We ran DFT (PBEsol) on Br substituting for F (site 1 of 3) in SrMnF5 (C2/c) (1 in 20) (remark: not the ground state) and found that its substitution energy is 2.70 eV.